First-principles data

Co7Al (space group Fm-3m)
functional: PBEsol
density of states within about 0.2 eV of the Fermi level: 1.334 states/eV per atom
spin polarisation near the Fermi level: -63.09 %
shear modulus (Hill average): 90.57 GPa
Young's modulus (Hill average): 239.2 GPa
elastic constant C11: 285.2 GPa
elastic constant C12: 190.8 GPa

Cs2N3I (space group P4/mbm), on the lattice of Cs2N3Br
functional: HSE06
calculated band gap: 5.2 eV

Cu2SrSnSe4 (space group I-42m)
functional: mBJ
calculated band gap: 0.6 eV

Pt2PSb2Cl (space group P2_1)
functional: r²SCAN
volume: 21 Å³/atom

Cu5Al7 (space group Amm2)
functional: r²SCAN
volume: 14 Å³/atom

Hg3Be5S7Se (space group P3m1), +0.8% biaxial strain in the (10-10) plane
functional: HSE06
calculated band gap: 1.2 eV

Pb3MgS4 (space group P4/mmm)
functional: r²SCAN
mean electron effective mass: 0.17 m_e

RaBi2O6 (space group P-31m)
functional: TASK
remark: doubtful
hole mass (harmonic mean over directions): 1.787 m_e